Compound  Space group  System  Functional  Remark  Result
LaFeCoB2  I-4m2  neutral vacancy on the lanthanum sublattice, simulation box of 25 atoms  r2SCAN  -  density of states within about 0.4 eV of the Fermi level 0.584 states/eV per atom
Co5Si  P4/mmm  (110)-oriented surface, 5.4 Å thick film  HISS  doubtful: it includes the strain energy of another functional's geometry  surface energy 0.93 J/m²
TbCoC  P42/mmc  -  PBEsol+DMFT  -  largest lasting moment of a d shell in the paramagnet 0.584 μB; largest instantaneous moment of a d shell 1.521 μB
TiRu2Ge  -  (110)-oriented slab, thickness ~8 Å, Si replacing the outermost Ge atoms  PBEsol  -  mean distance to the nearest neighbour 2.525 Å; height between the outermost atoms 6.394 Å; distance from a replaced site to the nearest atom of the rest of the film 2.552 Å
VPt2Pd6  Fmmm  (100)-oriented surface, 7.7 Å thick film  r2SCAN  -  mean distance to the nearest neighbour 2.564 Å; distance between the film's outermost nuclei 5.922 Å; shortest distance between two atoms 2.493 Å
Pd2AgSn  P4/mmm  neutral interstitial silver, simulation box of 32 atoms  PBEsol  doubtful: a label or description may not fit the structure that was computed  density of states within about 0.4 eV of the Fermi level 0.417 states/eV per atom
CoAuSn6  R-3  substitutional aluminum impurity at the cobalt site, substitution level 1/4  PBEsol  -  density of states within about 0.4 eV of the Fermi level 0.460 states/eV per atom
La2PtPdP2  P-6m2  neutral H interstitial, 24-atom cell  r2SCAN  -  density of states within about 0.4 eV of the Fermi level 0.259 states/eV per atom